According to r2SCAN, Rh5NbSi in P4/mmm, tetragonal has an atomic volume of 14.5 Å^3/atom.
At the r2SCAN level, RhNiMg2P2 in Ibam, orthorhombic shows an absolute value of the nuclear quadrupole coupling constant of nickel of 8.66 MHz, a highest-frequency Ni NQR line of 4.87 MHz, an EFG V_zz (Rh) of -2.18 ×10²¹ V/m², a Rh quadrupolar asymmetry parameter η_Q of 0.14, an EFG V_zz (P) of -4.16 ×10²¹ V/m² and a P quadrupolar asymmetry parameter η_Q of 0.22.
At the r2SCAN+rVV10 level, NpBaRb2Te4 in P2/m, monoclinic shows a Rb 4p orbital occupancy per atom of 6.0, a band center ε_4p − E_VBM of occupied Rb states of -11.00 eV, a Ba 5p orbital occupancy per atom of 6.0, a band center ε_5p − E_VBM of occupied Ba states of -12.60 eV, a Np 6d orbital occupancy per atom of 2.2 and a Np 5f orbital occupancy per atom of 4.0.
According to r2SCAN, InFe2La2 in Immm, orthorhombic has a logarithmic derivative of the magnetic moment with respect to volume of 0.80 and a modulus of hydrostatic compression of 55.9 GPa.